Relaxed structures from a DFT study of interstitial O near the interface of amorphous Al2O3 on amorphous InGaZnO4

They can include metastable forms and reference structures, such as a clean host or a free molecule. Learned potentials proposed many of the starting structures, and made any amorphous part.

A periodic cell (Al104Ga40In40O317Zn40, charge +1, net moment 1 μB), relaxed in HSE06:
541
Lattice="11 11 0 -11 11 0 0 0 25.6374" pbc="T T T"
O 7.592 9.413 0.237
O -3.408 9.452 0.184
O 0.302 9.923 0.183
O 0.303 20.965 0.242
Ga -2.689 3.754 0.299
In 2.622 14.958 0.404
In 2.587 3.973 0.479
O 5.73 7.141 0.633
O -5.268 7.187 0.62
Zn 6.873 11.17 0.626
Zn 3.516 11.583 0.648
O -1.914 16.465 0.625
Zn -4.155 11.139 0.715
Zn -7.447 11.602 0.667
In 3.605 7.499 1.049
In -7.352 7.576 1.029
In -1.562 9.105 1.009
O -2.007 5.327 1.077
O 1.411 7.712 1.104
Ga 5.685 16.299 1.057
O 1.503 18.839 1.134
In -1.562 20.111 1.074
In -0.038 6.148 1.165
O -5.152 14.245 1.155
O 5.809 14.207 1.155
Ga -5.263 16.295 1.172
O 3.83 16.425 1.238
O 3.859 5.387 1.278
O -2.935 16.837 1.337
In 0.193 17.258 1.305
O 3.343 9.843 1.538
Zn -0.006 13.96 1.457
O -1.937 14.102 1.513
O -1.924 2.684 1.618
Zn -0.017 2.912 1.625
O -7.603 9.861 1.564
O 0.247 12.033 1.604
O -7.924 13.251 1.646
O 2.987 13.25 1.611
O 0.413 0.983 1.747
Zn 1.472 9.644 1.785
Zn -9.483 9.775 1.832
O 0.919 4.488 2.198
O -5.216 11.33 2.346
O 5.826 11.277 2.315
O 0.818 15.495 2.271
O -2.216 10.611 2.418
O -1.355 7.57 2.495
O 8.842 10.543 2.523
Ga 5.851 13.098 2.557
Ga -5.17 13.159 2.582
O -1.24 18.526 2.563
O -4.62 5.559 2.841
Zn -2.556 5.808 2.924
O -6.666 7.733 3.046
Ga -0.644 11.336 3.031
O -4.745 16.602 3.019
O 4.238 7.742 3.061
Ga 10.392 11.316 3.108
Zn -2.568 17.097 3.332
O 0.395 9.767 3.441
In 4.268 9.906 3.422
Ga -8.15 13.055 3.442
Ga 2.857 13.051 3.418
Zn -2.145 13.98 3.437
Zn -2.146 2.863 3.527
In -6.702 9.906 3.463
O 0.461 20.766 3.511
O 1.016 6.728 3.698
O -3.757 13.064 3.739
O 1.131 17.744 3.65
O 7.182 13.028 3.82
Ga -0.28 8.017 3.933
O -6.383 13.677 3.908
O 4.621 13.655 3.857
Ga 1.318 4.885 3.989
Zn 5.021 15.667 3.982
Ga 1.376 15.887 3.998
Ga -0.146 19.029 3.986
In -3.609 10.947 4.107
O -8.077 11.37 4.104
O 2.883 11.358 4.062
Zn -6.061 15.684 4.095
Zn 2.823 7.155 4.247
In 7.39 10.89 4.153
Zn 2.951 18.122 4.25
O -1.701 4.557 4.26
In -4.965 7.347 4.266
O -1.712 15.613 4.315
O 1.642 3.02 4.388
In 5.916 7.344 4.356
O -4.94 9.404 4.39
O 6.006 9.392 4.399
O -0.878 12.518 4.417
O 1.697 14.025 4.412
O -0.885 1.464 4.51
O 3.159 5.221 4.618
O 3.238 16.193 4.559
O -3.093 6.912 4.981
Zn 1.597 10.213 5.006
O -8.008 8.839 5.113
O 2.944 8.852 5.132
Zn -9.334 10.227 5.057
O -3.166 17.905 5.082
O -2.244 10.11 5.467
O 8.753 10.061 5.535
Ga 5.691 13.389 5.508
O 6.175 15.187 5.526
Ga -5.372 13.408 5.574
O -4.847 15.182 5.614
Zn 0.102 2.966 5.689
O -0.389 8.152 5.728
Zn 0.117 13.989 5.659
O -0.364 19.099 5.762
O 0.806 4.925 5.899
O -4.466 11.889 5.901
O 6.558 11.86 5.943
O 0.866 15.938 5.878
In -2.759 5.02 5.953
In -2.761 15.943 6.048
O -5.929 6.853 6.103
O 5 6.848 6.178
In 2.733 4.067 6.422
In -1.246 11.6 6.438
In 2.787 15.024 6.362
In -2.364 8.262 6.544
In 9.761 11.542 6.519
O -6.93 13.33 6.617
O 4.117 13.31 6.578
In -2.325 19.237 6.637
Zn 0.249 6.577 6.715
O -10.167 10.749 6.737
O 0.803 10.77 6.707
Zn 0.282 17.538 6.76
In -7.12 8.304 6.927
O -1.301 2.599 7.046
In 3.806 8.32 6.953
O -1.34 13.666 6.97
Zn 2.702 11.953 7.139
O 1.447 2.559 7.216
Zn -8.316 11.953 7.162
O 1.451 13.557 7.193
O -6.86 10.404 7.295
O 4.125 10.411 7.312
Zn -5.372 5.408 7.378
O -1.635 6.344 7.359
Zn -5.398 16.415 7.436
O -1.606 17.29 7.393
O 1.692 7.726 7.622
In -4.648 10.835 7.647
O 1.745 18.699 7.607
In 6.356 10.821 7.685
O -3.574 4.452 7.782
O -3.952 8.837 7.786
O 7.046 8.817 7.832
Ga 0.794 9.349 7.918
O -3.603 15.45 7.871
Ga 0.82 20.304 7.916
O 3.957 4.502 8.035
O 3.988 15.498 7.982
O -2.569 11.447 8.109
O 8.426 11.418 8.177
In -2.928 13.556 8.519
In 8.072 13.572 8.514
O -4.941 12.891 8.643
O 6.073 12.895 8.643
Ga -6.613 13.725 8.587
Ga 4.408 13.729 8.55
O -0.877 20.029 8.613
O -0.885 9.089 8.666
In 0.25 14.041 8.84
In 0.223 3.031 8.851
Zn -2.457 5.536 9.008
O -6.802 8.334 9.021
O 4.161 8.35 9.046
O -7.682 12.165 9.132
O 3.313 12.198 9.13
Zn -2.435 16.509 9.06
Ga -7.118 10.225 9.188
Ga 3.863 10.246 9.204
O -5.089 6.128 9.269
O 5.877 6.135 9.309
O -9.033 9.768 9.352
O 1.948 9.802 9.352
O -0.048 12.11 9.546
O -0.043 1.09 9.555
O -1.578 3.812 9.64
Zn 2.231 7.623 9.6
In -4.702 8.155 9.635
O -1.564 14.776 9.632
Zn 2.263 18.607 9.576
In 6.263 8.155 9.663
O -5.299 10.384 9.769
O 5.677 10.402 9.796
In -1.637 10.908 9.939
O 1.66 3.903 10.036
In 9.345 10.951 10.023
O 1.698 14.914 10.005
Ga -1.016 18.906 10.136
O -2.685 7.081 10.223
Ga -1.022 7.924 10.166
Zn -9.346 11.502 10.164
Zn 1.642 11.527 10.177
O -2.674 18.057 10.237
Ga 4.67 5.297 10.396
O 0.472 6.938 10.406
O -6.5 14.436 10.394
O 4.535 14.447 10.362
Ga 4.712 16.305 10.376
O 0.49 17.931 10.385
Zn -4.872 12.223 10.55
Zn 6.117 12.265 10.558
O -2.917 12.474 10.578
O 8.069 12.529 10.598
O 3.193 6.439 10.785
O 3.223 17.438 10.766
Ga 2.848 3.024 11.216
Ga 2.887 14.024 11.178
O -1.254 9.395 11.321
O -1.249 20.373 11.297
In 1.19 5.342 11.621
In 1.236 16.349 11.592
In -1.819 2.86 11.748
O -8.829 12.412 11.733
O 2.172 12.44 11.738
In -1.832 13.814 11.733
O 5.878 8.489 11.95
O -7.619 9.366 11.864
O 3.367 9.372 11.869
O -5.553 5.943 12.03
O 5.429 5.937 12.047
Zn -3.456 6.283 11.977
Ga -6.768 7.528 11.99
Ga 4.208 7.525 11.998
O -5.106 8.496 11.957
Zn -3.473 17.26 11.975
O -5.731 12.213 12.245
O 5.238 12.227 12.245
O -0.073 14.715 12.169
O -0.063 3.706 12.26
O -2.893 4.528 12.403
Zn -6.011 10.332 12.438
Zn 4.982 10.339 12.418
O -2.878 15.509 12.405
O 2.837 4.27 12.532
O 2.86 15.266 12.499
O -0.882 1.091 12.784
O -0.844 12.142 12.842
Ga 0.939 1.256 13.079
Ga -1.205 8.942 13.12
Ga 0.979 12.308 13.121
Ga -1.21 19.916 13.094
O -2.698 7.758 13.213
O -2.715 18.75 13.202
Ga -8.722 9.103 13.341
O 0.546 8.287 13.447
Ga 2.282 9.125 13.362
Zn 4.354 15.909 13.445
O 0.539 19.248 13.414
Zn 4.355 4.893 13.456
O 3.262 7.362 13.535
O 3.266 18.344 13.517
O 0.594 5.617 13.663
Ga -5.049 13.035 13.702
Ga 5.93 13.043 13.701
O 0.631 16.576 13.664
Ga -4.307 8.436 13.77
Ga 6.677 8.43 13.763
O -3.195 13.19 13.803
O 7.781 13.185 13.78
O -9.495 10.728 13.932
Al -0.004 14.986 13.916
Al 0.059 3.997 14.046
O 1.548 10.776 13.95
O -5.119 14.834 14.028
O 5.872 14.844 14.029
Al -3.246 4.059 14.065
O -4.746 10.185 14.081
O 6.234 10.178 14.072
Al -3.238 15.059 14.074
O 1.015 2.54 14.338
O 1.021 13.636 14.364
O -1.511 9.931 14.614
O 9.485 9.924 14.578
Al 0.653 6.985 14.674
Al 0.661 17.959 14.652
O -1.552 3.811 14.841
In -1.69 12.055 14.819
In 9.294 12.057 14.786
O -1.521 14.871 14.852
O -3.522 5.577 15.041
O -7.898 9.22 15.111
O 3.111 9.231 15.131
O -3.532 16.57 15.053
O -5.253 7.603 15.218
O 5.752 7.601 15.229
Al -7.345 7.502 15.33
Al 3.648 7.504 15.343
O 4.135 5.693 15.362
O -5.669 12.446 15.381
O 5.312 12.445 15.379
O 4.141 16.695 15.358
O -0.792 7.234 15.63
O -0.797 18.213 15.585
Al -9.069 10.413 15.674
Al 1.958 10.444 15.689
Al -4.805 10.926 15.68
Al 6.176 10.923 15.672
O 3.082 3.393 15.845
Al -5.158 5.673 15.827
O 1.982 6.765 15.766
Al -5.166 16.678 15.844
O 1.984 17.762 15.753
O 3.073 14.408 15.872
Al -1.168 19.948 16.021
Al 1.412 2.514 16.088
O 0.678 4.256 16.134
Al 2.462 5.039 16.098
Al -2.358 6.486 16.066
Al -1.167 8.969 16.081
Al 1.393 13.54 16.13
Al 2.486 16.057 16.131
Al -2.348 17.466 16.062
O -3.169 11.299 16.239
O 7.819 11.299 16.212
O -8.772 11.979 16.313
O 2.242 12.015 16.327
O -0.471 1.86 16.447
O -2.812 8.239 16.367
O 8.207 8.226 16.373
O 0.471 9.668 16.385
O -0.47 12.884 16.431
Al -6.398 13.748 16.422
Al 4.598 13.753 16.428
O 0.7 15.27 16.411
O 0.449 20.634 16.393
Al -1.167 3.563 16.658
Al -1.15 14.581 16.696
O -5.459 9.75 16.799
O 5.536 9.741 16.8
O -5.249 15.088 16.796
O 5.759 15.086 16.779
Al -4.492 8.205 16.928
Al 6.524 8.211 16.931
O -2.068 5.126 17.194
O -2.918 13.793 17.23
O 8.085 13.784 17.234
O -2.068 16.134 17.214
O -7.017 7.672 17.284
O 3.965 7.66 17.297
O -4.337 6.378 17.359
O -4.339 17.382 17.374
Al -3.704 4.295 17.617
Al -3.7 15.305 17.625
O -8.287 10.134 17.689
O 2.728 10.165 17.699
Al -6.804 9.317 17.839
Al 4.191 9.306 17.847
Al -3.089 12.147 17.784
Al 7.904 12.131 17.77
O 2.538 5.199 17.867
O -6.725 12.889 17.915
O 4.305 12.922 17.941
O 2.596 16.233 17.89
O 1.537 2.557 18.066
Al 0.985 9.575 18.093
Al -8.386 12.018 18.145
O 1.53 13.535 18.122
Al 0.971 20.549 18.107
Al 2.642 12.05 18.161
Al 2.732 6.869 18.325
Al 2.772 17.892 18.345
O -0.682 3.494 18.494
O -0.815 9.072 18.541
Al 1.14 15.322 18.511
Al -0.116 1.774 18.636
Al 1.145 4.292 18.605
O 1.377 7.941 18.563
O -0.723 14.477 18.562
O 1.382 18.916 18.582
O -0.794 20.066 18.622
O -4.259 8.477 18.711
O 6.756 8.492 18.711
O -4.508 11.523 18.658
O 6.496 11.516 18.652
O 9.329 11.787 18.745
Al -0.101 12.791 18.733
O -10.13 11.19 18.832
O -1.668 11.808 18.769
O 0.117 5.734 18.865
O 0.858 11.18 18.872
O 0.101 16.721 18.935
Al -3.782 6.765 19.132
Al -3.786 17.784 19.141
Al -1.537 5.032 19.201
O -3.522 4.718 19.323
O -2.049 6.817 19.325
Al -0.299 7.418 19.264
O -3.533 15.704 19.342
Al -1.542 16.018 19.283
Al -0.305 18.412 19.309
Al -5.92 12.454 19.442
O -2.062 17.801 19.38
Al 5.131 12.491 19.475
O -6.428 9.346 19.619
O 4.561 9.33 19.63
Al -1.495 10.285 19.641
Al 9.481 10.291 19.669
Al -4.6 9.951 19.781
Al 6.39 9.951 19.794
O 3.455 6.735 19.939
O -7.642 11.812 19.887
O 3.351 11.863 19.89
O 3.528 17.755 19.936
O 1.858 4.237 20.328
O 5.945 6.379 20.322
O 1.912 15.251 20.275
O 0.442 1.903 20.439
O -5.008 6.371 20.356
O -5.088 13.805 20.386
O -2.983 10.141 20.494
O 7.995 10.16 20.518
O 0.457 12.891 20.517
O 6.012 13.776 20.454
Al -6.113 7.751 20.717
Al 4.851 7.752 20.728
Al -10.043 11.194 20.719
Al 0.989 11.167 20.745
Al -4.883 15.624 20.733
O -8.983 9.732 20.834
Al 6.181 15.601 20.776
O -1.222 4.696 20.933
O 2.088 9.726 20.854
Al 3.769 10.452 20.944
O -5.394 11.331 20.903
O 5.575 11.332 20.884
Al 2.944 5.457 21.03
O 0.13 7.441 20.988
Al -7.278 10.364 20.969
O -1.258 15.69 21.05
Al 2.987 16.463 21
O 0.1 18.454 21.03
O -0.543 10.328 21.078
O -0.576 21.389 21.108
O -4.773 8.76 21.441
Al 1.376 14.026 21.427
Al 1.288 2.992 21.457
O 6.213 8.759 21.452
O 4.373 4.566 21.619
O 4.403 15.552 21.607
Al -4.501 12.696 21.696
Al 0.074 5.753 21.793
Al 1.695 8.126 21.757
Al 6.623 12.633 21.809
Al 1.643 19.169 21.766
Al 0.136 16.765 21.85
O 3.634 8.201 22.006
O -7.332 8.36 21.957
Al -3.362 9.525 22.096
Al 7.606 9.589 22.141
O 1.928 17.34 22.102
O 1.839 6.244 22.15
O -2.812 13.164 22.166
O 8.284 13.324 22.248
O -3.83 15.762 22.233
O -3.795 4.829 22.299
Al -2.246 14.915 22.279
Al -2.111 4.171 22.381
O 2.744 13.395 22.43
O -9.991 11.466 22.53
O -8.31 13.45 22.462
O 0.434 3.95 22.632
O 1.015 11.381 22.56
O 0.645 15.063 22.607
Al -0.356 10.146 22.847
O -7.129 10.938 22.755
O 3.874 10.887 22.764
O -1.908 8.988 22.943
Al 4.172 14.327 22.862
Al -6.867 14.353 22.884
Al -0.393 21.254 22.884
O 7.005 11.082 23.003
O -1.929 20.068 23.022
O -1.175 5.891 23.099
O -3.911 11.007 23.083
O -5.419 13.326 23.088
O 5.635 13.368 23.113
O 0.792 8.779 23.26
Al 2.482 11.837 23.285
Al -8.526 11.865 23.291
O -0.83 17.03 23.299
O 0.764 19.873 23.286
O -5.943 6.48 23.549
O 5.119 6.445 23.585
Al -6.838 7.939 23.581
Al 4.195 7.887 23.622
Al -4.418 5.741 23.689
Al -5.645 10.837 23.722
Al 5.366 10.801 23.719
Al -2.589 12.195 23.684
Al -4.361 16.699 23.659
Al -1.689 7.408 23.762
Al -1.598 18.476 23.815
Al 8.705 12.722 23.873
O -1.713 14.664 23.998
O -1.073 11.393 24.101
O -1.69 3.534 24.207
O -3.395 7.133 24.166
O -5.617 9.134 24.227
O 5.423 9.093 24.234
O 10.006 11.543 24.187
Al 0.037 15.145 24.226
O -3.32 18.075 24.184
Al 0.092 3.954 24.323
O -6.957 14.452 24.646
O 4.083 14.464 24.628
O 2.858 19.075 24.725
O 2.875 8.028 24.754
Al 1.076 8.371 24.997
O -8.846 11.583 24.956
O 2.121 11.635 24.951
Al 5.728 13.625 24.999
Al -5.314 13.663 24.997
O -4.305 15.46 24.966
Al 1.086 19.464 25.019
O -4.307 4.608 25.098
Al -4.42 8.199 25.146
O -3.483 12.843 25.095
O 1.005 5.145 25.221
O -0.716 7.656 25.223
Al 6.611 8.143 25.162
O -5.792 11.814 25.213
O 5.189 11.79 25.202
O 7.502 12.943 25.178
O 0.431 13.637 25.18
O 0.567 2.598 25.346
O 1.02 16.15 25.319
O -0.684 18.724 25.335
Al 0.38 11.795 25.388
Al 0.445 0.778 25.491
Ga -2.726 14.542 25.583
